[RPBE//r2SCAN+rVV10] initially bare monoclinic HfO2(-111), after adsorbing 5.3 HF per nm², 1.31 nm² cell (remark: a rebuilt layer, which a real surface needn't reach): shift of the vacuum level from the unmodified surface (against the potential deep in the slab) = -0.01 eV
[HSE06//r2SCAN+rVV10] partially Br-substituted Si(110):H (one H per top Si atom, 7.2 H nm⁻² exchanged for Br), periodic surface cell, 1.25 nm² in area (remark: a rebuilt layer, which a real surface needn't reach; r2SCAN+rVV10 missed its lab check on level shifts): shift of the vacuum level from the unmodified surface (against the potential deep in the slab) = 0.89 eV